Relaxed structures from a DFT study of the etch step (*Ge)(*GeH)2Ge(OH) + HF(g) → (*Ge)(*GeH)GeF(OH) + *GeH2 (HF breaking the Ge-Ge chain bond) on Ge(110), with one H on each top Ge atom

They can include metastable forms, forms that only their symmetry keeps from distorting, and reference structures, such as a clean host or a free molecule. Many lattices were held, and may come from another functional. Learned potentials proposed many of the starting structures, and made any amorphous part.

A slab (1 F, 60 Ge, 25 H and 1 O atoms), relaxed in r2SCAN+rVV10 with the first 24 atoms held:
87
Lattice="11.9997 0 0 0 11.3135 0 0 0 25" pbc="T T F"
H 2 0.518 6
H 6 0.518 6
H 10 0.518 6
H 0 3.724 6
H 4 3.724 6
H 8 3.724 6
H 2 6.175 6
H 6 6.175 6
H 10 6.175 6
H 0 9.381 6
H 4 9.381 6
H 8 9.381 6
Ge 2 1.414 7.253
Ge 6 1.414 7.253
Ge 10 1.414 7.253
Ge 0 2.828 7.253
Ge 4 2.828 7.253
Ge 8 2.828 7.253
Ge 2 7.071 7.253
Ge 6 7.071 7.253
Ge 10 7.071 7.253
Ge 0 8.485 7.253
Ge 4 8.485 7.253
Ge 8 8.485 7.253
Ge 1.999 0.002 9.239
Ge 9.998 0.001 9.24
Ge 0.001 4.242 9.24
Ge 4.001 4.243 9.239
Ge 8 4.243 9.24
Ge 2.001 5.656 9.237
Ge 6 5.657 9.239
Ge 10 5.656 9.237
Ge -0.001 9.9 9.239
Ge 3.998 9.9 9.239
Ge 8.001 9.897 9.241
Ge 6 11.31 9.232
Ge 2 1.413 11.238
Ge 5.998 1.414 11.224
Ge 9.999 1.413 11.239
Ge 0 2.83 11.239
Ge 3.999 2.834 11.241
Ge 7.999 2.832 11.24
Ge 1.999 7.068 11.235
Ge 6 7.07 11.238
Ge 10.003 7.068 11.234
Ge 0.001 8.489 11.239
Ge 3.998 8.486 11.238
Ge 8.002 8.486 11.242
Ge 2.002 0 13.235
Ge 0.003 4.241 13.238
Ge 3.999 4.247 13.241
Ge 7.998 4.261 13.231
Ge 1.998 5.662 13.238
Ge 5.994 5.672 13.247
Ge 10.008 5.662 13.236
Ge 0.003 9.896 13.241
Ge 3.997 9.891 13.24
Ge 8.004 9.892 13.246
Ge 5.999 11.296 13.204
Ge 10.001 11.31 13.235
Ge 2 1.421 15.217
Ge 5.984 1.411 15.167
Ge 10.016 1.415 15.221
Ge 0.006 2.813 15.218
Ge 3.989 2.817 15.22
Ge 8.007 2.786 15.177
Ge 2.005 7.088 15.217
Ge 5.999 7.097 15.23
Ge 9.996 7.086 15.214
Ge 0 8.467 15.219
Ge 3.998 8.483 15.234
Ge 8.001 8.48 15.237
H 8.003 3.705 16.448
O 6.011 0.214 16.514
H 1.998 0.516 16.473
H 10.004 0.518 16.482
H 0.002 3.712 16.479
H 4 3.706 16.479
H 2.001 6.173 16.467
H 5.999 6.175 16.476
H 10.007 6.168 16.463
H 3.982 9.395 16.48
H 8.021 9.384 16.488
H 11.997 9.375 16.475
H 6.087 0.684 17.357
H 7.043 3.046 17.664
F 6.476 2.561 18.229

A slab (1 F, 60 Ge, 25 H and 1 O atoms), relaxed in r2SCAN+rVV10 with the first 24 atoms held:
87
Lattice="11.9997 0 0 0 11.3135 0 0 0 25" pbc="T T F"
H 2 0.518 6
H 6 0.518 6
H 10 0.518 6
H 0 3.724 6
H 4 3.724 6
H 8 3.724 6
H 2 6.175 6
H 6 6.175 6
H 10 6.175 6
H 0 9.381 6
H 4 9.381 6
H 8 9.381 6
Ge 2 1.414 7.253
Ge 6 1.414 7.253
Ge 10 1.414 7.253
Ge 0 2.828 7.253
Ge 4 2.828 7.253
Ge 8 2.828 7.253
Ge 2 7.071 7.253
Ge 6 7.071 7.253
Ge 10 7.071 7.253
Ge 0 8.485 7.253
Ge 4 8.485 7.253
Ge 8 8.485 7.253
Ge 2 0 9.238
Ge 10.001 0.003 9.238
Ge 3.999 4.245 9.238
Ge 7.999 4.243 9.241
Ge 11.999 4.242 9.239
Ge 1.998 5.657 9.238
Ge 6 5.657 9.239
Ge 9.999 5.657 9.238
Ge 4 9.898 9.239
Ge 8.003 9.898 9.241
Ge 11.998 9.899 9.241
Ge 6.002 11.311 9.233
Ge 2.001 1.415 11.235
Ge 6.001 1.419 11.223
Ge 10.002 1.415 11.237
Ge 0.001 2.835 11.241
Ge 3.999 2.836 11.237
Ge 8.002 2.834 11.244
Ge 1.996 7.071 11.234
Ge 6.005 7.066 11.241
Ge 9.998 7.063 11.24
Ge 4.001 8.481 11.235
Ge 8.003 8.488 11.242
Ge 11.996 8.487 11.241
Ge 2 0.002 13.232
Ge 10.003 0.01 13.238
Ge 0.003 4.243 13.244
Ge 3.995 4.259 13.229
Ge 1.994 5.672 13.239
Ge 6.006 5.658 13.245
Ge 10 5.655 13.244
Ge 4 9.9 13.228
Ge 8.013 9.893 13.246
Ge 11.998 9.9 13.239
Ge 6.009 11.302 13.209
Ge 8.001 4.228 13.259
Ge 5.994 1.473 15.148
Ge 1.996 1.427 15.212
Ge 10.021 1.403 15.241
Ge -0.001 2.816 15.223
Ge 3.977 2.834 15.204
Ge 1.994 7.095 15.224
Ge 6.013 7.088 15.223
Ge 10.001 7.083 15.223
Ge 4.006 8.467 15.204
Ge 8.008 8.48 15.238
Ge 11.994 8.481 15.225
Ge 8.033 2.802 15.255
H 2.013 0.521 16.469
H 10.049 0.487 16.478
H 0.012 3.719 16.481
H 4 3.72 16.465
H 7.995 3.705 16.502
H 2.008 6.184 16.476
H 5.992 6.182 16.479
H 10.011 6.172 16.476
H 4.007 9.391 16.46
H 8.016 9.387 16.489
H 11.995 9.388 16.479
H 5.333 11.017 16.615
O 5.979 0.42 16.657
H 7.251 0.236 17.552
F 8.074 0.179 18.038

A slab (1 F, 60 Ge, 25 H and 1 O atoms), relaxed in r2SCAN+rVV10 with the first 24 atoms held:
87
Lattice="11.9997 0 0 0 11.3135 0 0 0 25" pbc="T T F"
H 2 0.518 6
H 6 0.518 6
H 10 0.518 6
H 0 3.724 6
H 4 3.724 6
H 8 3.724 6
H 2 6.175 6
H 6 6.175 6
H 10 6.175 6
H 0 9.381 6
H 4 9.381 6
H 8 9.381 6
Ge 2 1.414 7.253
Ge 6 1.414 7.253
Ge 10 1.414 7.253
Ge 0 2.828 7.253
Ge 4 2.828 7.253
Ge 8 2.828 7.253
Ge 2 7.071 7.253
Ge 6 7.071 7.253
Ge 10 7.071 7.253
Ge 0 8.485 7.253
Ge 4 8.485 7.253
Ge 8 8.485 7.253
Ge 1.999 0 9.239
Ge 10.001 0.002 9.24
Ge 3.997 4.245 9.238
Ge 7.999 4.242 9.24
Ge 11.998 4.241 9.239
Ge 1.996 5.658 9.239
Ge 5.999 5.656 9.238
Ge 9.999 5.657 9.239
Ge -0.001 9.899 9.241
Ge 3.999 9.898 9.238
Ge 8.004 9.897 9.242
Ge 6.002 11.309 9.231
Ge 2 1.413 11.236
Ge 6 1.419 11.219
Ge 10.001 1.413 11.24
Ge 0 2.833 11.242
Ge 3.997 2.835 11.237
Ge 8.002 2.833 11.241
Ge 1.993 7.069 11.237
Ge 6.002 7.065 11.238
Ge 10 7.065 11.239
Ge 3.998 8.48 11.234
Ge 8.001 8.485 11.242
Ge 11.996 8.49 11.243
Ge 1.999 0.005 13.238
Ge 9.999 0.007 13.244
Ge 0.001 4.24 13.246
Ge 3.995 4.247 13.237
Ge 8.001 4.238 13.244
Ge 1.996 5.665 13.242
Ge 6 5.655 13.239
Ge 10.001 5.657 13.24
Ge 3.994 9.896 13.229
Ge 8.008 9.892 13.245
Ge 11.998 9.902 13.245
Ge 6.003 11.298 13.2
Ge 5.998 1.468 15.134
Ge 1.996 1.428 15.221
Ge 9.997 1.422 15.233
Ge 3.98 2.833 15.226
Ge 8.013 2.825 15.239
Ge 11.995 2.813 15.229
Ge 1.995 7.09 15.227
Ge 6.008 7.078 15.222
Ge 10 7.079 15.223
Ge 4.007 8.464 15.205
Ge 8.003 8.471 15.23
Ge 11.995 8.476 15.227
H 2.002 0.516 16.473
H 10.001 0.511 16.483
H 0.003 3.72 16.483
H 4.004 3.726 16.476
H 7.977 3.721 16.487
H 2.007 6.183 16.481
H 5.992 6.172 16.477
H 10.007 6.168 16.475
H 4.011 9.39 16.459
H 8.003 9.377 16.482
H 11.994 9.381 16.483
O 6.081 0.393 16.632
H 5.388 11.032 16.632
H 5.975 1.458 17.822
F 5.913 2.255 18.346

A slab (1 F, 60 Ge, 25 H and 1 O atoms), relaxed in r2SCAN+rVV10 with the first 24 atoms held:
87
Lattice="11.9997 0 0 0 11.3135 0 0 0 25" pbc="T T F"
H 2 0.518 6
H 6 0.518 6
H 10 0.518 6
H 0 3.724 6
H 4 3.724 6
H 8 3.724 6
H 2 6.175 6
H 6 6.175 6
H 10 6.175 6
H 0 9.381 6
H 4 9.381 6
H 8 9.381 6
Ge 2 1.414 7.253
Ge 6 1.414 7.253
Ge 10 1.414 7.253
Ge 0 2.828 7.253
Ge 4 2.828 7.253
Ge 8 2.828 7.253
Ge 2 7.071 7.253
Ge 6 7.071 7.253
Ge 10 7.071 7.253
Ge 0 8.485 7.253
Ge 4 8.485 7.253
Ge 8 8.485 7.253
Ge 2 0.002 9.24
Ge 10.001 0.002 9.239
Ge 0 4.241 9.24
Ge 3.998 4.243 9.241
Ge 7.999 4.245 9.238
Ge 1.999 5.657 9.239
Ge 5.998 5.657 9.239
Ge 10.001 5.656 9.238
Ge 0.001 9.901 9.239
Ge 3.998 9.897 9.241
Ge 8.003 9.898 9.24
Ge 6 11.308 9.23
Ge 2.001 1.413 11.24
Ge 6.002 1.418 11.218
Ge 10.001 1.416 11.236
Ge 0.002 2.834 11.243
Ge 4 2.833 11.243
Ge 8.002 2.836 11.238
Ge 2.001 7.065 11.239
Ge 6.002 7.066 11.239
Ge 10.007 7.067 11.236
Ge 0.005 8.491 11.239
Ge 4.001 8.484 11.241
Ge 8.005 8.481 11.234
Ge 2.002 0.004 13.24
Ge 10.003 0.009 13.239
Ge 0.005 4.241 13.247
Ge 4.002 4.242 13.247
Ge 8.005 4.244 13.239
Ge 2.001 5.66 13.243
Ge 6.003 5.658 13.241
Ge 10.006 5.661 13.239
Ge 0.001 9.901 13.241
Ge 3.994 9.892 13.242
Ge 8.01 9.897 13.228
Ge 6.001 11.296 13.197
Ge 6.007 1.462 15.132
Ge 2.006 1.42 15.227
Ge 10.008 1.431 15.222
Ge 0.01 2.814 15.228
Ge 3.993 2.819 15.236
Ge 8.023 2.832 15.229
Ge 1.999 7.085 15.223
Ge 5.991 7.084 15.222
Ge 10.006 7.085 15.223
Ge 0.004 8.476 15.222
Ge 3.996 8.475 15.229
Ge 7.998 8.462 15.202
H 2 0.511 16.479
H 10.002 0.519 16.473
H 0.006 3.72 16.482
H 4.028 3.71 16.488
H 7.995 3.73 16.476
H 1.994 6.176 16.477
H 6.006 6.179 16.478
H 9.997 6.179 16.478
H 0.004 9.38 16.478
H 3.994 9.384 16.48
H 7.994 9.391 16.454
O 5.916 0.382 16.626
H 6.582 10.994 16.602
H 6.136 1.396 17.843
F 6.292 2.156 18.401

A slab (1 F, 60 Ge, 25 H and 1 O atoms), relaxed in r2SCAN+rVV10 with the first 24 atoms held:
87
Lattice="11.9997 0 0 0 11.3135 0 0 0 25" pbc="T T F"
H 2 0.518 6
H 6 0.518 6
H 10 0.518 6
H 0 3.724 6
H 4 3.724 6
H 8 3.724 6
H 2 6.175 6
H 6 6.175 6
H 10 6.175 6
H 0 9.381 6
H 4 9.381 6
H 8 9.381 6
Ge 2 1.414 7.253
Ge 6 1.414 7.253
Ge 10 1.414 7.253
Ge 0 2.828 7.253
Ge 4 2.828 7.253
Ge 8 2.828 7.253
Ge 2 7.071 7.253
Ge 6 7.071 7.253
Ge 10 7.071 7.253
Ge 0 8.485 7.253
Ge 4 8.485 7.253
Ge 8 8.485 7.253
Ge 2.002 0 9.239
Ge 10.001 0 9.237
Ge -0.001 4.241 9.239
Ge 3.999 4.243 9.24
Ge 7.999 4.244 9.238
Ge 1.999 5.656 9.237
Ge 5.998 5.658 9.24
Ge 10 5.656 9.237
Ge 0.002 9.9 9.239
Ge 4 9.897 9.241
Ge 8.002 9.899 9.241
Ge 6.001 11.311 9.233
Ge 2.004 1.41 11.239
Ge 6 1.413 11.227
Ge 10.003 1.411 11.236
Ge 0.003 2.828 11.238
Ge 4.002 2.832 11.239
Ge 8.002 2.829 11.234
Ge 1.999 7.068 11.234
Ge 6 7.072 11.238
Ge 10.004 7.071 11.232
Ge 0.002 8.49 11.239
Ge 3.998 8.486 11.242
Ge 8.002 8.487 11.241
Ge 2.004 0.002 13.241
Ge 0.003 4.24 13.237
Ge 4 4.248 13.236
Ge 8 4.264 13.219
Ge 1.998 5.661 13.235
Ge 5.994 5.672 13.246
Ge 10.01 5.664 13.232
Ge 0.004 9.899 13.241
Ge 3.995 9.888 13.248
Ge 8.004 9.89 13.246
Ge 5.998 11.294 13.21
Ge 10 11.31 13.234
Ge 2.003 1.428 15.223
Ge 5.99 1.42 15.169
Ge 10.014 1.42 15.216
Ge 0.005 2.816 15.219
Ge 3.994 2.823 15.216
Ge 8.011 2.799 15.169
Ge 2.002 7.082 15.217
Ge 5.999 7.096 15.231
Ge 9.997 7.084 15.214
Ge 0 8.467 15.217
Ge 3.996 8.477 15.24
Ge 8.002 8.478 15.237
H 8.009 3.713 16.443
O 6.014 0.253 16.543
H 1.999 0.524 16.479
H 9.991 0.524 16.478
H 4.005 3.722 16.469
H 11.995 3.719 16.478
H 1.99 6.166 16.466
H 6.001 6.173 16.477
H 10.012 6.167 16.464
H 0 9.373 16.474
H 3.98 9.385 16.49
H 8.021 9.385 16.487
H 6.095 0.743 17.374
H 7.064 3.034 17.676
F 6.513 2.578 18.28

A slab (1 F, 60 Ge, 25 H and 1 O atoms), relaxed in r2SCAN+rVV10 with the first 24 atoms held:
87
Lattice="11.9997 0 0 0 11.3135 0 0 0 25" pbc="T T F"
H 2 0.518 6
H 6 0.518 6
H 10 0.518 6
H 0 3.724 6
H 4 3.724 6
H 8 3.724 6
H 2 6.175 6
H 6 6.175 6
H 10 6.175 6
H 0 9.381 6
H 4 9.381 6
H 8 9.381 6
Ge 2 1.414 7.253
Ge 6 1.414 7.253
Ge 10 1.414 7.253
Ge 0 2.828 7.253
Ge 4 2.828 7.253
Ge 8 2.828 7.253
Ge 2 7.071 7.253
Ge 6 7.071 7.253
Ge 10 7.071 7.253
Ge 0 8.485 7.253
Ge 4 8.485 7.253
Ge 8 8.485 7.253
Ge 2.007 0.005 9.236
Ge 6.003 0.002 9.246
Ge 4.001 4.244 9.243
Ge 7.996 4.238 9.246
Ge 11.995 4.234 9.235
Ge 1.991 5.65 9.23
Ge 6 5.658 9.238
Ge 10.001 5.656 9.237
Ge 0.01 9.909 9.232
Ge 4.001 9.901 9.24
Ge 8.001 9.902 9.238
Ge 10.001 11.31 9.238
Ge 2.004 1.406 11.241
Ge 9.994 1.396 11.242
Ge 3.999 2.823 11.242
Ge 8.005 2.819 11.249
Ge 11.992 2.811 11.223
Ge 1.99 7.055 11.225
Ge 5.999 7.08 11.226
Ge 10.025 7.108 11.205
Ge 0.014 8.523 11.239
Ge 3.981 8.468 11.224
Ge 8.006 8.493 11.236
Ge 5.993 1.405 11.261
Ge 4.041 4.232 13.239
Ge 11.991 4.23 13.201
Ge 8.054 4.3 13.19
Ge 1.999 5.607 13.198
Ge 6.03 5.659 13.208
Ge 10.042 5.715 13.19
Ge 11.993 9.943 13.246
Ge 5.968 11.213 13.207
Ge 2.01 0.016 13.256
Ge 9.964 0.033 13.278
Ge 3.95 9.823 13.255
Ge 8.005 9.873 13.258
Ge 1.999 1.46 15.23
Ge 0.003 2.826 15.186
Ge 1.951 7 15.171
Ge 6.01 7.034 15.209
Ge 10.03 7.117 15.198
Ge 3.959 8.341 15.217
Ge 7.994 8.447 15.233
Ge 0.026 8.487 15.192
Ge 9.974 1.483 15.255
Ge 4.009 2.86 15.265
Ge 5.591 0.988 15.366
Ge 8.363 3.294 15.369
H 7.006 3.123 16.056
F 7.127 0.766 16.245
H 9.077 4.378 16.192
H 0.014 3.76 16.423
H 1.9 6.098 16.43
H 6.033 6.1 16.444
O 4.631 0.006 16.514
H 1.937 0.573 16.489
H 9.977 0.607 16.525
H 4.041 3.736 16.53
H 10.097 6.234 16.465
H 3.857 9.114 16.542
H 0.073 9.359 16.471
H 7.981 9.356 16.486
H 5.23 10.734 16.995

A slab (1 F, 60 Ge, 25 H and 1 O atoms), relaxed in r2SCAN+rVV10 with the first 24 atoms held:
87
Lattice="11.9997 0 0 0 11.3135 0 0 0 25" pbc="T T F"
H 2 0.518 6
H 6 0.518 6
H 10 0.518 6
H 0 3.724 6
H 4 3.724 6
H 8 3.724 6
H 2 6.175 6
H 6 6.175 6
H 10 6.175 6
H 0 9.381 6
H 4 9.381 6
H 8 9.381 6
Ge 2 1.414 7.253
Ge 6 1.414 7.253
Ge 10 1.414 7.253
Ge 0 2.828 7.253
Ge 4 2.828 7.253
Ge 8 2.828 7.253
Ge 2 7.071 7.253
Ge 6 7.071 7.253
Ge 10 7.071 7.253
Ge 0 8.485 7.253
Ge 4 8.485 7.253
Ge 8 8.485 7.253
Ge 5.997 0.002 9.245
Ge 9.993 0.005 9.236
Ge 0.004 4.234 9.235
Ge 4.004 4.237 9.248
Ge 7.997 4.243 9.244
Ge 10.007 5.649 9.23
Ge 1.999 5.656 9.237
Ge 5.998 5.658 9.237
Ge 4 9.901 9.237
Ge 7.999 9.901 9.241
Ge 11.99 9.908 9.232
Ge 2 11.309 9.237
Ge 2.005 1.397 11.241
Ge 9.996 1.406 11.241
Ge 0.008 2.812 11.225
Ge 8 2.823 11.244
Ge 1.975 7.107 11.206
Ge 5.998 7.079 11.227
Ge 10.009 7.054 11.226
Ge 3.992 8.493 11.236
Ge 8.017 8.466 11.225
Ge 11.985 8.521 11.24
Ge 6.008 1.404 11.26
Ge 3.997 2.817 11.251
Ge 0.008 4.231 13.204
Ge 7.958 4.232 13.241
Ge 3.949 4.297 13.195
Ge 10 5.607 13.199
Ge 1.961 5.714 13.193
Ge 5.969 5.66 13.21
Ge 0.003 9.943 13.246
Ge 6.03 11.21 13.203
Ge 2.03 0.035 13.277
Ge 9.986 0.016 13.256
Ge 8.048 9.821 13.254
Ge 3.99 9.875 13.256
Ge 9.992 1.459 15.228
Ge 11.989 2.825 15.187
Ge 5.985 7.039 15.209
Ge 10.045 6.999 15.173
Ge 1.967 7.12 15.198
Ge 8.038 8.342 15.218
Ge 4.001 8.453 15.234
Ge 11.97 8.49 15.193
Ge 2.018 1.483 15.256
Ge 7.983 2.859 15.266
Ge 6.404 0.985 15.36
Ge 3.628 3.295 15.376
H 4.974 3.133 16.087
F 4.86 0.761 16.226
H 2.899 4.383 16.18
H 11.976 3.758 16.425
H 5.96 6.105 16.446
H 10.098 6.099 16.432
O 7.356 0.01 16.518
H 2.012 0.604 16.524
H 10.054 0.571 16.487
H 7.948 3.733 16.533
H 1.903 6.24 16.467
H 8.139 9.116 16.543
H 4.016 9.363 16.486
H 11.924 9.362 16.471
H 6.765 10.716 16.979

A slab (1 F, 60 Ge, 25 H and 1 O atoms), relaxed in r2SCAN+rVV10 with the first 24 atoms held:
87
Lattice="11.9997 0 0 0 11.3135 0 0 0 25" pbc="T T F"
H 2 0.518 6
H 6 0.518 6
H 10 0.518 6
H 0 3.724 6
H 4 3.724 6
H 8 3.724 6
H 2 6.175 6
H 6 6.175 6
H 10 6.175 6
H 0 9.381 6
H 4 9.381 6
H 8 9.381 6
Ge 2 1.414 7.253
Ge 6 1.414 7.253
Ge 10 1.414 7.253
Ge 0 2.828 7.253
Ge 4 2.828 7.253
Ge 8 2.828 7.253
Ge 2 7.071 7.253
Ge 6 7.071 7.253
Ge 10 7.071 7.253
Ge 0 8.485 7.253
Ge 4 8.485 7.253
Ge 8 8.485 7.253
Ge 2.006 0.003 9.232
Ge 6.004 0.002 9.245
Ge 4.001 4.247 9.241
Ge 11.992 4.234 9.235
Ge 1.988 5.648 9.228
Ge 6.002 5.659 9.237
Ge 9.998 5.656 9.238
Ge 0.007 9.908 9.233
Ge 4.001 9.9 9.239
Ge 8.001 9.901 9.238
Ge 9.999 11.312 9.239
Ge 7.994 4.235 9.251
Ge 2.005 1.413 11.23
Ge 9.993 1.399 11.244
Ge 4.003 2.827 11.24
Ge 11.99 2.814 11.226
Ge 1.985 7.052 11.222
Ge 6.006 7.081 11.225
Ge 10.021 7.103 11.211
Ge 0.01 8.52 11.241
Ge 3.979 8.457 11.215
Ge 8.009 8.498 11.239
Ge 5.991 1.403 11.26
Ge 8.002 2.821 11.261
Ge 2.012 0.005 13.228
Ge 4.049 4.248 13.229
Ge 11.991 4.234 13.206
Ge 8.042 4.295 13.215
Ge 1.998 5.61 13.198
Ge 6.034 5.678 13.218
Ge 10.032 5.714 13.203
Ge 3.946 9.808 13.242
Ge 11.986 9.947 13.245
Ge 5.952 11.202 13.196
Ge 9.961 0.041 13.282
Ge 8.001 9.88 13.261
Ge 2.025 1.488 15.171
Ge 0.012 2.826 15.192
Ge 4.051 2.87 15.248
Ge 1.954 7.004 15.17
Ge 6.011 7.06 15.22
Ge 10.024 7.133 15.203
Ge 3.955 8.354 15.223
Ge 0.027 8.492 15.19
Ge 7.994 8.473 15.248
Ge 9.982 1.487 15.265
Ge 5.6 0.963 15.359
Ge 8.397 3.321 15.41
F 7.193 0.81 16.111
H 7.086 3.192 16.186
H 9.185 4.413 16.15
H 2.002 0.583 16.441
H 0.059 3.749 16.435
H 1.895 6.1 16.426
H 6.029 6.116 16.448
H 9.997 0.604 16.53
H 4.041 3.729 16.525
H 10.101 6.263 16.477
H 3.854 9.141 16.537
H 0.083 9.367 16.467
H 7.987 9.385 16.494
O 4.837 11.235 16.588
H 3.888 0.08 16.669

A slab (1 F, 60 Ge, 25 H and 1 O atoms), relaxed in r2SCAN+rVV10 with the first 24 atoms held:
87
Lattice="11.9997 0 0 0 11.3135 0 0 0 25" pbc="T T F"
H 2 0.518 6
H 6 0.518 6
H 10 0.518 6
H 0 3.724 6
H 4 3.724 6
H 8 3.724 6
H 2 6.175 6
H 6 6.175 6
H 10 6.175 6
H 0 9.381 6
H 4 9.381 6
H 8 9.381 6
Ge 2 1.414 7.253
Ge 6 1.414 7.253
Ge 10 1.414 7.253
Ge 0 2.828 7.253
Ge 4 2.828 7.253
Ge 8 2.828 7.253
Ge 2 7.071 7.253
Ge 6 7.071 7.253
Ge 10 7.071 7.253
Ge 0 8.485 7.253
Ge 4 8.485 7.253
Ge 8 8.485 7.253
Ge 5.999 0 9.244
Ge 9.995 0.005 9.237
Ge 0.005 4.233 9.235
Ge 7.996 4.242 9.243
Ge 10.008 5.646 9.229
Ge 1.998 5.656 9.238
Ge 5.996 5.656 9.236
Ge 4.001 9.901 9.237
Ge 8.003 9.899 9.241
Ge 11.992 9.907 9.233
Ge 2.002 11.309 9.237
Ge 4.001 4.235 9.251
Ge 2.006 1.396 11.243
Ge 9.996 1.407 11.241
Ge 0.009 2.812 11.226
Ge 7.999 2.823 11.243
Ge 1.978 7.105 11.21
Ge 5.999 7.078 11.225
Ge 10.013 7.052 11.223
Ge 3.994 8.493 11.235
Ge 8.021 8.461 11.222
Ge 11.987 8.52 11.242
Ge 6.008 1.404 11.257
Ge 3.995 2.819 11.258
Ge 0.016 4.23 13.207
Ge 7.966 4.239 13.235
Ge 3.961 4.295 13.207
Ge 10.009 5.609 13.199
Ge 1.97 5.713 13.2
Ge 5.977 5.663 13.21
Ge 8.053 9.819 13.249
Ge 0.007 9.945 13.248
Ge 6.037 11.207 13.196
Ge 2.034 0.036 13.28
Ge 9.988 0.016 13.255
Ge 3.995 9.876 13.256
Ge 9.985 1.462 15.226
Ge 11.985 2.822 15.189
Ge 5.991 7.041 15.21
Ge 10.049 7.001 15.175
Ge 1.972 7.125 15.203
Ge 8.043 8.346 15.215
Ge 4.009 8.456 15.236
Ge 11.973 8.493 15.196
Ge 6.406 0.989 15.348
Ge 2.016 1.484 15.26
Ge 7.98 2.867 15.258
Ge 3.615 3.306 15.394
F 4.847 0.779 16.187
H 4.934 3.163 16.154
H 2.846 4.397 16.156
H 11.973 3.755 16.426
H 5.968 6.107 16.447
H 10.099 6.099 16.434
O 7.345 0.022 16.522
H 2.01 0.6 16.526
H 10.041 0.576 16.487
H 7.946 3.737 16.526
H 1.908 6.253 16.477
H 8.145 9.129 16.536
H 4.027 9.367 16.488
H 11.927 9.365 16.474
H 6.754 10.715 16.967
